Calculated properties

Calculations on a nanosheet of In4Se3S (space group Cm, no. 8) (1-layer-thick film) with PBE+D3 (remark: doubtful) yield an ionisation energy of 6.04 eV.